Calculated properties

- InAl3As4 in P-43m, Bi on Al's site, an ordered alloy: r2SCAN with HSE06 band edges (remark: such peaks were too low in GaN) free-to-bound emission peak (radiative electron capture, initial q = +1) 1.09 eV
- ordered Mg0.75Cd0.25Te in #215, Al_i, ordered alloy: r2SCAN+rVV10 with HSE06 band edges (remark: a lower state may be missing; an unsure finite-size correction; such peaks were too low in GaN) free-to-bound emission peak (radiative electron capture, initial q = +3) 1.12 eV
- YAG (Y3Al5O12) in Ia-3d, K on Y's site: r2SCAN with HSE06 band edges + a polaron self-interaction correction (remark: such peaks were too low in GaN) free-to-bound emission peak (radiative electron capture, initial q = -1) 2.89 eV
- Si2CN4 in #41, Cu_Si: r2SCAN with HSE06 band edges (remark: such peaks were too low in GaN; this method missed its lab check on levels) free-to-bound emission peak (radiative electron capture, initial q = -1) 2.53 eV
- ordered PbZr0.5Ti0.5O3 in #160, Re_Zr: r2SCAN with HSE06 band edges (remark: a charge may not be stable; such peaks were too low in GaN) free-to-bound emission peak (radiative electron capture, initial q = +3) 1.25 eV
- ordered In0.25Al0.75P in #215, Ce_In, ordered alloy: r2SCAN with HSE06 band edges (remark: such peaks were too low in GaN; not checked against measurements) free-to-bound emission peak (radiative electron capture, initial q = +1) 1.62 eV
- ZnSe, Pt_i: r2SCAN with HSE06 band edges (remark: a lower state may be missing; such peaks were too low in GaN) free-to-bound emission peak (radiative electron capture, initial q = +1) 1.57 eV